compound; space group; case; method; remark; A_iso(¹⁷⁷Hf) [MHz]; dipolar ¹⁷⁷Hf hyperfine coupling constant T (A∥ = a_iso + 2T) [MHz]
monoclinic hafnia; -; carbon-magnesium pair (C_O–Mg_Hf), charge -1, spin 1/2, on the O site with 3 Hf at a mean 2.08 Å, about C1 symmetry, nucleus: Hf with 6 O at 1.98 to 2.32 Å and 1 C at 2.47 Å, 2.47 Å from the atom with the most spin; DD-PBE0 on HSE06 geometries; "this charge is never the stable one; the isotropic part lacks core polarization"; 56.7; 4.69
HfZrO4; Pc; Al on Hf's site next to F on O's site, polar orthorhombic phase, Hf and Zr in alternate (001) planes, charge -1, spin 1/2, on the O site with 2 Hf and 1 Zr at a mean 2.11 Å, about C1 symmetry, nucleus: Hf with 7 O at 2.06 to 2.33 Å, 3.26 Å from the atom with the most spin; HSE06 hybrid DFT; "hardly checked against measurements for such a metal; the isotropic part lacks core polarization"; -9.84; 2.07